Calculated properties

[HSE06] Si2N2O (disilicon dinitride oxide) in No. 36, F–O defect pair (F_O–O_N), charge +1, spin 1/2, about C1 symmetry, nucleus: F with 1 Si at 1.66 Å, part of the defect, 2.15 Å from the atom with the most spin (remark: this charge is never the stable one; in a test radical the isotropic part was over 25% off the all-electron value): principal fluorine-19 hyperfine coupling closest to zero = 827 MHz, ¹⁹F principal hyperfine coupling constant (intermediate in magnitude) = 832 MHz, principal fluorine-19 hyperfine coupling of greatest magnitude = 1251 MHz, core-polarization contribution to the isotropic ¹⁹F hyperfine constant = -80.6 MHz